Simulation summary

Calculations on Ga$_2$PoTe$_4$ (No. 87) with LDA yield a K$_0$ of 25 GPa. Calculations on Br$_6$CdCsIn (No. 149) with PBEsol yield a K$_0$ of 14 GPa.